Q: What does HSE06 give for RbCaCO3F (space group P-6m2, no. 187)?
A: The enthalpy of formation is -2.50 eV/atom.

Task: estimate the r2SCAN+SOC result for Hf3Zr2C2N3 (space group I4mm, no. 107) (remark: doubtful: it includes the strain energy of another functional's geometry).
Answer: enthalpy of formation -1.65 eV/atom